r2SCAN+rVV10 run on As2Se3 with an amorphous structure, one NH3 molecule, at rest in the lowest-energy site of one cell, centered 2.56 Å from the nearest atom of the pristine glass, shortest contact N–As 2.50 Å (remark: a learned potential made the glass) finished: highest harmonic frequency of the guest (host atoms fixed) = 3530 cm^-1, harmonic vibrational frequency of the guest's 2nd highest mode with the glass atoms frozen = 3490 cm^-1, 3rd highest harmonic frequency from the guest-only partial Hessian = 3380 cm^-1, 4th highest harmonic eigenfrequency of the guest with the glass immobilised = 1620 cm^-1, 5th highest harmonic eigenfrequency of the guest with the glass immobilised = 1590 cm^-1, 6th highest harmonic eigenfrequency of the guest with the glass immobilised = 1080 cm^-1
r2SCAN+rVV10 run on GeS2 with an amorphous structure, one NH3 molecule, at rest in the lowest-energy site of one cell, centered 2.14 Å from the nearest atom of the pristine glass, shortest contact N–Ge 1.99 Å (remark: a learned potential made the glass; bonds of the glass change) finished: 7th highest harmonic eigenfrequency of the guest with the glass immobilised = 810 cm^-1, 8th highest harmonic eigenfrequency of the guest with the glass immobilised = 790 cm^-1, 9th highest harmonic eigenfrequency of the guest with the glass immobilised = 460 cm^-1, 10th highest harmonic eigenfrequency of the guest with the glass immobilised = 270 cm^-1, 11th highest harmonic eigenfrequency of the guest with the glass immobilised = 240 cm^-1, 12th highest harmonic eigenfrequency of the guest with the glass immobilised = 200 cm^-1
r2SCAN+rVV10 run on GeSe2 with an amorphous structure, one HCl molecule, at rest in the lowest-energy site of one cell, centered 1.82 Å from the nearest atom of the pristine glass, shortest contact H–Se 2.30 Å (remark: a learned potential made the glass; counted from a lower form of the glass) finished: highest harmonic frequency of the guest (host atoms fixed) = 2390 cm^-1, harmonic vibrational frequency of the guest's 2nd highest mode with the glass atoms frozen = 480 cm^-1, 3rd highest harmonic frequency from the guest-only partial Hessian = 460 cm^-1, 4th highest harmonic eigenfrequency of the guest with the glass immobilised = 110 cm^-1, 5th highest harmonic eigenfrequency of the guest with the glass immobilised = 60 cm^-1, 6th highest harmonic eigenfrequency of the guest with the glass immobilised = 40 cm^-1
r2SCAN+rVV10 run on amorphous Si30B8O72 (borosilicate glass, 4 B : 15 Si), one NH3 molecule, at rest in the lowest-energy site of one cell, centered 2.09 Å from the nearest atom of the pristine glass, shortest contact N–B 1.65 Å (remark: the glass is a bond-switching model) finished: highest harmonic frequency of the guest (host atoms fixed) = 3510 cm^-1, harmonic vibrational frequency of the guest's 2nd highest mode with the glass atoms frozen = 3460 cm^-1, 3rd highest harmonic frequency from the guest-only partial Hessian = 3360 cm^-1, 4th highest harmonic eigenfrequency of the guest with the glass immobilised = 1640 cm^-1, 5th highest harmonic eigenfrequency of the guest with the glass immobilised = 1630 cm^-1, 6th highest harmonic eigenfrequency of the guest with the glass immobilised = 1370 cm^-1
r2SCAN+rVV10 run on MgAl2O4 with an amorphous structure, one H2 molecule, at one cell's bottleneck, in a ring of 4 Al and 4 O atoms, centred 1.66 Å from the nearest atom of the undisturbed glass, closest contact H to O 1.93 Å, at the transition state (remark: a learned potential made the glass; bonds of the glass change; a lower path may be missing) finished: highest harmonic frequency of the guest (host atoms fixed) = 4360 cm^-1, harmonic vibrational frequency of the guest's 2nd highest mode with the glass atoms frozen = 1210 cm^-1, 3rd highest harmonic frequency from the guest-only partial Hessian = 1180 cm^-1, 4th highest harmonic eigenfrequency of the guest with the glass immobilised = 1030 cm^-1, 5th highest harmonic eigenfrequency of the guest with the glass immobilised = 580 cm^-1
r2SCAN+rVV10 run on TiSi2O6 with an amorphous structure, one CH4 molecule, at one cell's bottleneck, in a ring of 3 Ti, 4 Si and 7 O atoms, centred 2.17 Å from the nearest atom of the undisturbed glass, closest contact H to O 2.09 Å, at the transition state (remark: a learned potential made the glass) finished: highest harmonic frequency of the guest (host atoms fixed) = 3320 cm^-1, harmonic vibrational frequency of the guest's 2nd highest mode with the glass atoms frozen = 3250 cm^-1, 3rd highest harmonic frequency from the guest-only partial Hessian = 3200 cm^-1, 4th highest harmonic eigenfrequency of the guest with the glass immobilised = 3090 cm^-1, 5th highest harmonic eigenfrequency of the guest with the glass immobilised = 1580 cm^-1, 6th highest harmonic eigenfrequency of the guest with the glass immobilised = 1570 cm^-1
r2SCAN+rVV10 run on La2Si2O7 with an amorphous structure, one Ar atom, at one cell's bottleneck, in a ring of 2 La, 4 Si and 6 O atoms, centred 1.58 Å from the nearest atom of the undisturbed glass, closest contact Ar to Si 2.64 Å, at the transition state (remark: a learned potential made the glass; bonds of the glass change; one of the path's saddles is unconfirmed, so the barrier may be too low) finished: highest harmonic frequency of the guest (host atoms fixed) = 300 cm^-1, harmonic vibrational frequency of the guest's 2nd highest mode with the glass atoms frozen = 170 cm^-1